Computed values

Q: What does RPBE//rev-vdW-DF2 give for the NH2* adlayer on C49-TiSi2(021) (Si termination, a < c < b) (simulation cell of 1.36 nm² in the surface plane) (remark: not checked against measurements; the surface itself rearranges; may be far too high, as forms that rebuild the surface were set aside)?
A: The average formation energy per adsorbed species at 16.2 per square nanometre, relative to NH3 and H2 in the gas phase is 0.38 eV.

Q: What does optB88-vdW//rev-vdW-DF2 give for a layer of adsorbed acetylacetonate ligands on the Co/Si-terminated CoSi(100) surface (1.17 nm² cell, acac: acetylacetonate) (remark: not checked against measurements)?
A: The adsorbate formation energy, averaged over all adsorbates at 0.9/nm², with respect to CH4(g), H2O(g) and H2(g) is 3.46 eV, the adsorbate formation energy, averaged over all adsorbates at 1.7/nm², with respect to CH4(g), H2O(g) and H2(g) is 3.40 eV, the adsorbate formation energy, averaged over all adsorbates at 2.6/nm², with respect to CH4(g), H2O(g) and H2(g) is 3.82 eV, the adsorbate formation energy, averaged over all adsorbates at 3.4/nm², with respect to CH4(g), H2O(g) and H2(g) is 4.04 eV, the adsorbate formation energy, averaged over all adsorbates at 4.3/nm², with respect to CH4(g), H2O(g) and H2(g) is 4.35 eV and the adsorbate formation energy, averaged over all adsorbates at 5.1/nm², with respect to CH4(g), H2O(g) and H2(g) is 4.68 eV.

Task: estimate the rev-vdW-DF2 result for CH3CH(CH3)O adlayer on Al-terminated Al3Ti(110) (simulation cell of 1.4 nm² in the surface plane) (remark: not checked against measurements; the surface itself rearranges; at best metastable in rev-vdW-DF2; may be far too high, as forms that rebuild the surface were set aside).
Answer: adsorbate formation energy, averaged over all adsorbates at 7.1/nm², with respect to CH4(g), H2O(g) and H2(g) 1.74 eV

Q: What does optB88-vdW//rev-vdW-DF2 give for CH3O(ads) on Mo(110) (simulation cell of 1.12 nm² in the surface plane)?
A: The adsorbate formation energy, averaged over all adsorbates at 0.9/nm², with respect to CH4(g), H2O(g) and H2(g) is -0.63 eV, the adsorbate formation energy, averaged over all adsorbates at 3.6/nm², with respect to CH4(g), H2O(g) and H2(g) is -0.63 eV, the adsorbate formation energy, averaged over all adsorbates at 5.3/nm², with respect to CH4(g), H2O(g) and H2(g) is -0.55 eV, the adsorbate formation energy, averaged over all adsorbates at 7.1/nm², with respect to CH4(g), H2O(g) and H2(g) is -0.40 eV, the adsorbate formation energy, averaged over all adsorbates at 8.9/nm², with respect to CH4(g), H2O(g) and H2(g) is -0.25 eV and the adsorbate formation energy, averaged over all adsorbates at 10.7/nm², with respect to CH4(g), H2O(g) and H2(g) is 0.00 eV.

Task: estimate the optB88-vdW//rev-vdW-DF2 result for an adlayer of CHC on Rh(111) (1.01 nm² cell) (remark: the surface itself rearranges).
Answer: average formation energy per adsorbed species at 9.9 per square nanometre, relative to CH4 and H2 in the gas phase 3.52 eV

Q: What does r2SCAN+rVV10//rev-vdW-DF2 give for an adlayer of MeCp on Ru(0001) (1.02 nm² cell) (remark: not checked against measurements)?
A: The average formation energy per adsorbed species at 1.0 per square nanometre, relative to CH4 and H2 in the gas phase is 4.53 eV, the average formation energy per adsorbed species at 2.0 per square nanometre, relative to CH4 and H2 in the gas phase is 4.66 eV, the average formation energy per adsorbed species at 2.9 per square nanometre, relative to CH4 and H2 in the gas phase is 4.94 eV and the average formation energy per adsorbed species at 3.9 per square nanometre, relative to CH4 and H2 in the gas phase is 5.66 eV.

Q: What does optB88-vdW//rev-vdW-DF2 give for an adlayer of SiCl on Ni/Si-terminated NiSi(111) (1.16 nm² cell) (remark: not checked against measurements)?
A: The adsorbate formation energy, averaged over all adsorbates at 0.9/nm², with respect to SiH4(g), HCl(g) and H2(g) is -1.77 eV, the adsorbate formation energy, averaged over all adsorbates at 3.5/nm², with respect to SiH4(g), HCl(g) and H2(g) is -1.53 eV, the adsorbate formation energy, averaged over all adsorbates at 6.9/nm², with respect to SiH4(g), HCl(g) and H2(g) is -1.30 eV, the adsorbate formation energy, averaged over all adsorbates at 8.6/nm², with respect to SiH4(g), HCl(g) and H2(g) is -1.21 eV and the adsorbate formation energy, averaged over all adsorbates at 9.5/nm², with respect to SiH4(g), HCl(g) and H2(g) is -1.07 eV.

Task: estimate the r2SCAN+rVV10//rev-vdW-DF2 result for adsorbed layer of N atoms on Si-terminated CoSi2(111) (simulation cell of 1.12 nm² in the surface plane) (remark: not checked against measurements; the surface itself rearranges; lies above a mixture of thinner and denser layers in rev-vdW-DF2; may be too high, as it was run without spin; may be far too high, as forms that rebuild the surface were set aside).
Answer: adsorbate formation energy averaged over the layer, 8.1 nm⁻², with the chemical potential set by N2(g) -0.08 eV

Q: What does optB88-vdW//rev-vdW-DF2 give for adsorbed layer of Ru atoms on Al-terminated RuAl(100) (simulation cell of 1.07 nm² in the surface plane) (remark: not checked against measurements; lies above a mixture of thinner and denser layers in rev-vdW-DF2; the program warned about an electronic state)?
A: The average formation energy per adsorbate with respect to solid Ru, 11.2 adsorbates/nm² is 0.83 eV and the average formation energy per adsorbate with respect to solid Ru, 13.0 adsorbates/nm² is 0.75 eV.

Q: What does rev-vdW-DF2 give for CN adlayer on Si-terminated RhSi(011), MnP structure type, axes chosen so that b < a < c (simulation cell of 1.58 nm² in the surface plane) (remark: not checked against measurements; the surface itself rearranges; lies above a mixture of thinner and denser layers in rev-vdW-DF2)?
A: The adsorbate formation energy, averaged over all adsorbates at 8.8/nm², with respect to CH4(g), NH3(g) and H2(g) is 2.80 eV.

Q: What does RPBE//rev-vdW-DF2 give for Al-terminated NiAl(100) with additional Al adatoms on top (simulation cell of 1.0 nm² in the surface plane) (remark: not checked against measurements)?
A: The average formation energy per adsorbate with respect to solid Al, 16.1 adsorbates/nm² is -0.12 eV.

Q: What does rev-vdW-DF2 give for an adlayer of NH2 on Si-terminated ZrSi2(021) (axes c < a < b) (0.92 nm² cell) (remark: not checked against measurements)?
A: The average formation energy per adsorbed species at 1.1 per square nanometre, relative to NH3 and H2 in the gas phase is -1.48 eV, the average formation energy per adsorbed species at 4.4 per square nanometre, relative to NH3 and H2 in the gas phase is -1.02 eV and the average formation energy per adsorbed species at 6.6 per square nanometre, relative to NH3 and H2 in the gas phase is -0.83 eV.

Task: estimate the optB88-vdW//rev-vdW-DF2 result for adsorbed layer of N atoms on Si-terminated TaSi2(10-12) (simulation cell of 1.53 nm² in the surface plane) (remark: not checked against measurements; the surface itself rearranges).
Answer: adsorbate formation energy averaged over the layer, 3.9 nm⁻², with the chemical potential set by N2(g) -1.25 eV, adsorbate formation energy averaged over the layer, 5.9 nm⁻², with the chemical potential set by N2(g) -1.13 eV, adsorbate formation energy averaged over the layer, 7.9 nm⁻², with the chemical potential set by N2(g) -1.10 eV, adsorbate formation energy averaged over the layer, 9.8 nm⁻², with the chemical potential set by N2(g) -1.02 eV and adsorbate formation energy averaged over the layer, 15.7 nm⁻², with the chemical potential set by N2(g) -0.90 eV

Task: estimate the RPBE//rev-vdW-DF2 result for SiH3/RuSi(110), CsCl-type, Ru/Si-terminated surface (simulation cell of 0.97 nm² in the surface plane) (remark: not checked against measurements; the surface itself rearranges; a forced packing, past saturation).
Answer: average formation energy per adsorbed species at 9.3 per square nanometre, relative to SiH4 and H2 in the gas phase 0.48 eV

Q: What does r2SCAN+rVV10//rev-vdW-DF2 give for platinum (111) substrate carrying an adsorbed layer of atomic phosphorus (simulation cell of 1.29 nm² in the surface plane) (remark: the surface itself rearranges; may be far too high, as forms that rebuild the surface were set aside)?
A: The average formation energy per adsorbed species at 14.8 per square nanometre, relative to PH3 and H2 in the gas phase is -0.92 eV.

Task: estimate the optB88-vdW//rev-vdW-DF2 result for an adlayer of Cp on Ni-terminated δ-Ni2Si(100) (axes b < a < c) (1.05 nm² cell) (remark: not checked against measurements; at best metastable in rev-vdW-DF2; a forced packing, past saturation).
Answer: average formation energy per adsorbed species at 4.8 per square nanometre, relative to CH4 and H2 in the gas phase 5.75 eV

Q: What does rev-vdW-DF2 give for adsorbed CH2CHCH2 on Si-terminated PtSi(011), with lattice axes ordered b < a < c (simulation cell of 1.58 nm² in the surface plane) (remark: not checked against measurements)?
A: The average formation energy per adsorbed species at 0.6 per square nanometre, relative to CH4 and H2 in the gas phase is 1.71 eV, the average formation energy per adsorbed species at 1.9 per square nanometre, relative to CH4 and H2 in the gas phase is 1.74 eV, the average formation energy per adsorbed species at 2.5 per square nanometre, relative to CH4 and H2 in the gas phase is 1.76 eV, the average formation energy per adsorbed species at 3.2 per square nanometre, relative to CH4 and H2 in the gas phase is 1.90 eV, the average formation energy per adsorbed species at 3.8 per square nanometre, relative to CH4 and H2 in the gas phase is 1.98 eV and the average formation energy per adsorbed species at 5.1 per square nanometre, relative to CH4 and H2 in the gas phase is 2.11 eV.

Q: What does r2SCAN+rVV10//rev-vdW-DF2 give for a layer of adsorbed N(CH3)2 on Si-terminated TiSi(210) (lattice parameters b < c < a) (simulation cell of 0.97 nm² in the surface plane) (remark: not checked against measurements)?
A: The adsorbate formation energy, averaged over all adsorbates at 1.0/nm², with respect to CH4(g), NH3(g) and H2(g) is 1.27 eV, the adsorbate formation energy, averaged over all adsorbates at 2.1/nm², with respect to CH4(g), NH3(g) and H2(g) is 1.32 eV, the adsorbate formation energy, averaged over all adsorbates at 3.1/nm², with respect to CH4(g), NH3(g) and H2(g) is 1.35 eV, the adsorbate formation energy, averaged over all adsorbates at 4.1/nm², with respect to CH4(g), NH3(g) and H2(g) is 1.40 eV, the adsorbate formation energy, averaged over all adsorbates at 5.1/nm², with respect to CH4(g), NH3(g) and H2(g) is 1.55 eV and the adsorbate formation energy, averaged over all adsorbates at 6.2/nm², with respect to CH4(g), NH3(g) and H2(g) is 1.93 eV.

Task: estimate the optB88-vdW//rev-vdW-DF2 result for an adlayer of atomic Al on Ir(211) (1.09 nm² cell) (remark: not checked against measurements; lies above a mixture of thinner and denser layers in rev-vdW-DF2).
Answer: average formation energy per adsorbate with respect to solid Al, 9.1 adsorbates/nm² -1.76 eV, average formation energy per adsorbate with respect to solid Al, 11.9 adsorbates/nm² -1.56 eV and average formation energy per adsorbate with respect to solid Al, 12.8 adsorbates/nm² -1.44 eV

Q: What does RPBE//rev-vdW-DF2 give for SiH(ads) on Ni(111) (simulation cell of 0.85 nm² in the surface plane) (remark: not checked against measurements; the surface itself rearranges)?
A: The average formation energy per adsorbed species at 14.2 per square nanometre, relative to SiH4 and H2 in the gas phase is -0.46 eV.

Q: What does r2SCAN+rVV10//rev-vdW-DF2 give for NH(ads) on Co(0001) (simulation cell of 0.85 nm² in the surface plane) (remark: not checked against measurements; its magnetic state may differ from rev-vdW-DF2's)?
A: The average formation energy per adsorbed species at 16.5 per square nanometre, relative to NH3 and H2 in the gas phase is 0.58 eV and the average formation energy per adsorbed species at 18.8 per square nanometre, relative to NH3 and H2 in the gas phase is 0.78 eV.

Task: estimate the RPBE//rev-vdW-DF2 result for an adlayer of MoCp on Mo/Si-terminated tetragonal MoSi2(110) (simulation cell of 1.61 nm² in the surface plane) (remark: not checked against measurements).
Answer: E_form per adsorbate (mean, 0.6 nm⁻², reference states Mo(s), CH4(g), H2(g)) 6.20 eV, E_form per adsorbate (mean, 1.9 nm⁻², reference states Mo(s), CH4(g), H2(g)) 6.12 eV, E_form per adsorbate (mean, 2.5 nm⁻², reference states Mo(s), CH4(g), H2(g)) 6.30 eV, E_form per adsorbate (mean, 3.7 nm⁻², reference states Mo(s), CH4(g), H2(g)) 6.69 eV and E_form per adsorbate (mean, 4.3 nm⁻², reference states Mo(s), CH4(g), H2(g)) 6.86 eV

Task: estimate the RPBE//rev-vdW-DF2 result for layer of I adatoms on the Al-terminated (001) surface of θ-phase CuAl2 (simulation cell of 1.46 nm² in the surface plane) (remark: not checked against measurements).
Answer: adsorbate formation energy averaged over the layer, 0.7 nm⁻², with the chemical potential set by I2(g) -1.45 eV, adsorbate formation energy averaged over the layer, 1.4 nm⁻², with the chemical potential set by I2(g) -1.43 eV, adsorbate formation energy averaged over the layer, 2.7 nm⁻², with the chemical potential set by I2(g) -1.40 eV, adsorbate formation energy averaged over the layer, 4.1 nm⁻², with the chemical potential set by I2(g) -1.37 eV, adsorbate formation energy averaged over the layer, 4.8 nm⁻², with the chemical potential set by I2(g) -1.32 eV and adsorbate formation energy averaged over the layer, 5.5 nm⁻², with the chemical potential set by I2(g) -1.26 eV

Task: estimate the optB88-vdW//rev-vdW-DF2 result for a layer of adsorbed acetylacetonate ligands on the Al/Co-terminated CoAl(110) surface (0.91 nm² cell, acac: acetylacetonate) (remark: not checked against measurements; the program warned about an electronic state).
Answer: adsorbate formation energy, averaged over all adsorbates at 2.2/nm², with respect to CH4(g), H2O(g) and H2(g) 3.33 eV